diamond (C), As-Be pair (As_C–Be_C), charge 0, spin 1/2, about C3v symmetry, nucleus: C with 4 C at 1.53 to 1.56 Å, 3.73 Å from the atom with the most spin, mean of 3 alike | PBEsol on HSE06 geometries | A_iso(¹³C) 10.6 MHz | ¹³C anisotropic hyperfine parameter b (A∥ = a + 2b) 3.66 MHz | Voronoi atomic spin population ρ 0.029 electrons
4H-SiC in P63mc, Ga on Si's site next to Sc on Si's site, 4H polytype, charge -1, spin 1/2, on the hexagonal site of Si and the quasi-cubic site of Si, about Cs symmetry, nucleus: C with 3 Si at 1.82 to 1.85 Å and 1 Sc at 2.10 Å, 3.59 Å from the atom with the most spin, mean of 2 alike | DD-PBE0 on HSE06 geometries | A_iso(¹³C) 2.07 MHz | ¹³C anisotropic hyperfine parameter b (A∥ = a + 2b) 3.32 MHz | Voronoi atomic spin population ρ 0.030 electrons